{"formula": "barium carbodiimide", "sg": "I4/mcm", "case": "carriers: electrons", "xc": "a thermal average over PBEsol's bands (fitted to HSE06's)", "electrons' conductivity mass on HSE06's bands [mₑ]": 0.678}